PdRhZn6 in Fmmm by r2SCAN -> CIE L* 85, CIE a* 1, color parameter b* 8, chroma C* 8
CaFe2O4-type NaO4Rh2 by r2SCAN -> CIE L* 58, CIE a* -4, color parameter b* -6, chroma C* 7